First-principles data

Formula  Symmetry  Case  Method  Remark  ⁷³Ge A-tensor principal component with the smallest absolute value [MHz]  Intermediate-magnitude principal value of the ⁷³Ge hyperfine tensor [MHz]  ⁷³Ge principal hyperfine coupling constant (largest in magnitude) [MHz]
α-quartz germania  P3_121  defect pair of an oxygen vacancy defect and substitutional aluminum on the germanium site, charge 0, spin 1/2, about C1 symmetry, nucleus: Ge with 4 O at 1.73 to 1.75 Å, 3.17 Å from the atom with the most spin  HSE06  the isotropic part lacks core polarization  -22.5  -22.6  -25.9
diamond-cubic germanium  Fd-3m  platinum substitutional, at the measured lattice, charge +1, spin 1/2, about C3v symmetry, nucleus: Ge with 1 Pt at 2.41 Å and 3 Ge at 2.46 Å, 2.41 Å from the atom with the most spin  HSE06  sensitive to the k-mesh; rough, as it's sensitive to the k-mesh; the isotropic part lacks core polarization  -56.6  -56.6  -87.0